## HfO2 (Pca21), Na on Hf's site
r2SCAN with HSE06 band edges results
remark: further charges may be stable
transition level ε(2−/3−) measured from the VBM: 1.48 eV
transition level ε(2−/3−) measured down from the CBM: 4.60 eV